First-principles data

Q: What does HSE give for Mg4ZnSTe2Se2 (space group P1)?
A: The energy of mixing from Mg4ZnSSe4 and Mg4ZnSTe4 in the P1 structure is 14.42 meV/atom.